- Mg5SrO6 in No. 12: vdW-DF-cx electron effective mass 0.32 m_e